Crystal	Case	Functional	Remark	Result
atomic N adsorbed on α-cristobalite SiO2(101) with 4.9 OCH3 per nm²	coverage 0.61 per nm², reacted: NH2 (with H2 from the surface, on C)	r²SCAN+rVV10	not checked against measurements; other products may be lower	ΔE_ads, reactive, from the gas phase (exothermic < 0) -3.38 eV
CF4 adsorbed on amorphous HfO2 with 6.7 F per nm²	coverage 0.84 per nm², intact	rev-vdW-DF2//r²SCAN+rVV10	not checked against measurements; one small patch, and a learned potential made the glass; the surface is metastable, as it has a lower form	electronic adsorption energy ΔE_ads, exothermic negative -0.29 eV